When Cu3Mn9C2N (space group P-3m1, trigonal) is calculated with AM05 (remark: doubtful: it includes the strain energy of another functional's geometry), the energy of mixing from Mn3CuN and Mn3CuC in the Pm-3m structure is -4.446 meV/atom.